First-principles data

| compound | symmetry | method | bulk modulus [GPa] |
|---|---|---|---|
| Li4V4Os4Sn3Pb | P-43m | SOGGA | 178 |
| In3AlP2Sb2 | Cmm2 | DFT-PBEsol | 55 |
| orthorhombic Zn3Cd5SeTe7 | Pmm2 | SevenNet-0 (machine-learned potential) | 37 |
| trigonal Cd6Zn6S9TeSe2 | P31m | MACE-MPA-0 (machine-learned potential) | 53 |
| FeCoNi3 | Cm | DFT-r2SCAN | 209 |
| orthorhombic Co3PdNi | Cmcm | SevenNet-0 (machine-learned potential) | 181 |
| trigonal Sr6Sn2O | P-3m1 | SevenNet-l3i5 (machine-learned potential) | 23 |
| Hf4TeS3H4Br4 | R3m | PET-OMat-S+D3(BJ) (machine-learned potential) | 43 |